Compound; Space group; Case; Theory; Result
MgZn₄O₅; C2/m; -1.5% biaxial strain parallel to (001), zero out-of-plane strain; PBEsol; "E_strain 5.807 meV/atom; average in-plane normal stress (+ tensile, − compressive) -6.684 GPa"
InAlO₃; Cm; biaxially strained by -2% in the (001) plane; MACE-MPA-0 (machine-learned potential); "E_strain 3.345 meV/atom; average in-plane normal stress (+ tensile, − compressive) -2.526 GPa"
Li5SbO5; C2/m; +1.5% uniaxial strain along [001]; PBE; "E_strain 1.226 meV/atom; uniaxial stress (tension positive) 2.425 GPa"
InGaAl₂Sb₄; P3m1; -3% biaxial strain parallel to (0001), zero out-of-plane strain; PET-MAD-S 1.6 (machine-learned potential); "E_strain 21.79 meV/atom; average in-plane normal stress (+ tensile, − compressive) -4.019 GPa"
ScInAl2N4; I-4; +2% biaxial strain in the (001) plane, other dimensions held; MACE-MPA-0 (machine-learned potential); "E_strain 9.914 meV/atom; average in-plane normal stress (+ tensile, − compressive) 5.919 GPa"
wurtzite InP; P63mc; +4.5% uniaxial strain along [0001], other dimensions held; PBE; "E_strain 18.03 meV/atom; uniaxial stress (tension positive) 4.838 GPa"
Zr₃TiN₄; R-3m; biaxially strained by -1% in the (0001) plane; PET-OMat-S (machine-learned potential); "E_strain 3.035 meV/atom; average in-plane normal stress (+ tensile, − compressive) -4.236 GPa"
Sc₂In₂GaN₅; R3m; uniaxial [0001] strain of +2%; PET-OMat-S (machine-learned potential); "E_strain 4.749 meV/atom; uniaxial stress (tension positive) 6.554 GPa"
LiSbS2; C2/c; -1% biaxial strain in the (100) plane; PBEsol; "E_strain 1.157 meV/atom; average in-plane normal stress (+ tensile, − compressive) -0.917 GPa"
CdZnS₂; R3m; [11-20]–[1-100] shear strain: +3.38%; PET-OMat-S (machine-learned potential); "E_strain 2.196 meV/atom; τ 0.893 GPa"
beta-Si₃N₄; -; uniaxial [0001] strain of +0.75%; PET-OMat-S (machine-learned potential); "E_strain 0.883 meV/atom; uniaxial stress (tension positive) 3.492 GPa"
WMoN2; Imm2; -1.2% uniaxial strain along [010]; MACE-MPA-0 (machine-learned potential); "E_strain 3.759 meV/atom; uniaxial stress (tension positive) -10.12 GPa"
cubic CsPbCl3; Pm-3m; -1.6% biaxial strain in the (001) plane; PBE; "E_strain 3.838 meV/atom; average in-plane normal stress (+ tensile, − compressive) -0.980 GPa"
O2-LiCoO2; P63mc; -0.75% biaxial strain in the (0001) plane; PBEsol; "E_strain 1.392 meV/atom; average in-plane normal stress (+ tensile, − compressive) -3.307 GPa"
Ir₃Co; Cmmm; biaxially strained by +2.25% in the (001) plane; PET-OMat-S (machine-learned potential); "E_strain 22.53 meV/atom; average in-plane normal stress (+ tensile, − compressive) 11.38 GPa"
CrN; I4/mmm; biaxially strained by -1% in the (001) plane; SevenNet-l3i5 (machine-learned potential); "E_strain 0.238 meV/atom; average in-plane normal stress (+ tensile, − compressive) -0.537 GPa"